DFT results

compound, symmetry, method, net moment [μB per atom]
NiSbAs, Pmn21, r2SCAN, 0.00
tetragonal InMgSe2, I-4, r2SCAN+rVV10, 0.00